First-principles data

Formula & Functional & Remark & Result \\
\hline
Ni on Mo's site in free-standing monolayer 2H-MoS2 & dielectric-dependent range-separated hybrid r2SCAN & - & most stable charge with Fermi level in mid gap 0.00 e; highest stable charge 1 e; lowest stable charge -1 e \\
single O-for-Se substitution in a freestanding 2H-WSe2 monolayer strained in plane to εxx = εyy = +4% & r2SCAN+rVV10 & - & most stable charge with Fermi level in mid gap 0.00 e \\
La on W's site in free-standing monolayer 2H-WS2 & r2SCAN+rVV10 & a further charge may be stable & most stable charge with Fermi level in mid gap -1 e \\
O adatom on a freestanding h-BN monolayer & dielectric-dependent range-separated hybrid r2SCAN & a charge is only barely stable & most stable charge with Fermi level in mid gap 0.00 e; highest stable charge 0.00 e; lowest stable charge -2 e \\
O2 on Se's site in free-standing monolayer InSe & r2SCAN+rVV10 & - & most stable charge with Fermi level in mid gap 0.00 e \\
Ge_Sn in free-standing monolayer 1T-SnS2 & HSE & a further charge may be stable & most stable charge with Fermi level in mid gap 0.00 e; highest stable charge 2 e; lowest stable charge 0.00 e \\
N substituting for Te beside an empty Te site in the other Te sublayer of an unsupported 2H-MoTe2 monolayer & dielectric-dependent range-separated hybrid r2SCAN & - & most stable charge with Fermi level in mid gap 0.00 e; highest stable charge 1 e; lowest stable charge -1 e \\
interstitial N inside the layer in free-standing monolayer 2H-MoSe2 & rev-vdW-DF2 & - & most stable charge with Fermi level in mid gap 0.00 e \\
As_P in free-standing monolayer phosphorene & r2SCAN+rVV10 & - & most stable charge with Fermi level in mid gap 0.00 e \\
an adatom of Au on free-standing monolayer 1T-SnSe2 & r2SCAN+rVV10 & - & most stable charge with Fermi level in mid gap 1 e \\
an adatom of Ga on free-standing monolayer GaS & dielectric-dependent range-separated hybrid r2SCAN & - & most stable charge with Fermi level in mid gap 1 e; highest stable charge 1 e; lowest stable charge -1 e \\
H atom adsorbed on the surface of a freestanding 1T-ZrSe2 monolayer & r2SCAN+rVV10 & - & most stable charge with Fermi level in mid gap 1 e \\
substitutional Br on the Se site in freestanding GaSe monolayer & rev-vdW-DF2 & - & most stable charge with Fermi level in mid gap 1 e \\
Au on Pd's site in free-standing monolayer PdS2 (pentagonal) & rev-vdW-DF2 & - & most stable charge with Fermi level in mid gap 0.00 e \\
Mo_N (inner site) in free-standing monolayer MoSi2N4 & r2SCAN+rVV10 & - & most stable charge with Fermi level in mid gap 0.00 e \\
S-doped Janus 2H-WSSe monolayer, S on the Se sublattice, free-standing & dielectric-dependent range-separated hybrid r2SCAN & - & most stable charge with Fermi level in mid gap 0.00 e; only stable charge 0.00 e \\
S_Se in free-standing puckered monolayer SnSe & rev-vdW-DF2 & - & most stable charge with Fermi level in mid gap 0.00 e \\
H atom adsorbed on the surface of a freestanding 1T-PtSe2 monolayer & HSE & - & most stable charge with Fermi level in mid gap 0.00 e; highest stable charge 1 e; lowest stable charge -1 e \\
free-standing ML 2H-WTe2 containing a same-plane V_TeV_Te divacancy & dielectric-dependent range-separated hybrid r2SCAN & - & most stable charge with Fermi level in mid gap 0.00 e; highest stable charge 1 e; lowest stable charge -2 e \\
an adatom of Al on free-standing monolayer 1T-ZrS2 & dielectric-dependent range-separated hybrid r2SCAN & a further charge may be stable & most stable charge with Fermi level in mid gap 2 e; highest stable charge 2 e; lowest stable charge 0.00 e \\
V_Ga in free-standing monolayer GaTe & rev-vdW-DF2 & a further charge may be stable & most stable charge with Fermi level in mid gap -1 e \\
double oxygen vacancy on neighbouring sites of one atomic plane in unsupported monolayer SnO & dielectric-dependent range-separated hybrid r2SCAN & a further charge may be stable & most stable charge with Fermi level in mid gap 0.00 e; highest stable charge 2 e; lowest stable charge -2 e \\